Calculated properties

terlinguaite (Hg2OCl) by r2SCAN+rVV10 -> magnetic moment 0.00 Bohr magnetons per atom
triclinic Hf3Gd2O9 (space group P1) by GGA-PBE -> magnetic moment 0.00 Bohr magnetons per atom
D022 hafnium trialuminide (space group I4/mmm) by r²SCAN -> magnetic moment 0.00 Bohr magnetons per atom
tetragonal CoI6 (space group P42/n) by r2SCAN+U -> magnetic moment 0.00 Bohr magnetons per atom
CdFe2SiO6 (space group P-1) by GGA-PBE -> magnetic moment 0.00 Bohr magnetons per atom
GdBeSi (space group P-6m2) by r²SCAN -> magnetic moment 2.54 Bohr magnetons per atom
hexagonal Bi5Pd3Cs (space group P6mm) by r²SCAN -> magnetic moment 0.00 Bohr magnetons per atom
CsCa(OH)3 (space group R3c) by r²SCAN -> magnetic moment 0.00 Bohr magnetons per atom
cubic HgNa2Te (space group Fm-3m) by r²SCAN -> magnetic moment 0.00 Bohr magnetons per atom
cubic FeNaCs2Br6 (space group Fm-3m) by r2SCAN+rVV10 -> magnetic moment 0.00 Bohr magnetons per atom
rhombohedral thallium iodate (space group R3m) by r²SCAN -> magnetic moment 0.00 Bohr magnetons per atom
2H graphite (carbon) by r2SCAN+D3 -> magnetic moment 0.00 Bohr magnetons per atom
monoclinic AgYCaS3 (space group C2/m) by r2SCAN+rVV10 -> magnetic moment 0.00 Bohr magnetons per atom
cubic Ni3Gd4 (space group I-43d) by GGA-PBE -> magnetic moment 0.00 Bohr magnetons per atom
tetragonal Sn2ClF7 (space group P4mm) by r2SCAN+rVV10 -> magnetic moment 0.00 Bohr magnetons per atom
tetragonal Ti2BiRbO6 (space group I4mm) by r2SCAN+rVV10 -> magnetic moment 0.00 Bohr magnetons per atom
B2 BePd by GGA-PBE -> magnetic moment 0.00 Bohr magnetons per atom
tetragonal BeOs2Ti2 (space group I4/mmm) by r2SCAN+rVV10 -> magnetic moment 0.23 Bohr magnetons per atom
AgNiAsO4 (space group R-3) by r²SCAN -> magnetic moment 0.00 Bohr magnetons per atom
K2NiP2 (space group Cmcm) by r²SCAN -> magnetic moment 0.13 Bohr magnetons per atom
h-YFO (space group P63/mmc) by r2SCAN+U -> magnetic moment 0.00 Bohr magnetons per atom
orthorhombic BeNi4Si (space group Pmn21) by r²SCAN -> magnetic moment 0.00 Bohr magnetons per atom
Sr2Pr2NiCrO8 (space group Amm2) by r2SCAN+U (remark: 4f moments left out) -> magnetic moment 0.29 Bohr magnetons per atom
cubic FeCuSr2O6 (space group Fm-3m) by r2SCAN+U -> magnetic moment 0.00 Bohr magnetons per atom